DFT results

A neutral Ge antisite on the Pb site (GePb) in Li2PbGeS3Se (space group Cm, no. 8) (32 atoms per supercell, pure elements as reference) was studied in MACE-MPA-0 (machine-learned potential), where its E_f equals 1.05 eV.
P substituting for C in TiNb2C2 (space group C2/c) (1 in 12) was studied in r2SCAN meta-GGA, where its energy of substitution equals 1.19 eV.
Within BEEF-vdW, a Li dopant on a Cu site (LiCu) in YScAgCu (space group P4mm, no. 99) (1 of 8 replaced) is found to have an energy of substitution of 0.76 eV.
Within DFT (PBEsol), Ni2TlSe2 (space group I4/mmm, no. 139) is found to have an electronic density of states near the Fermi level (within about 0.2 eV) of 0.946 states/eV per atom.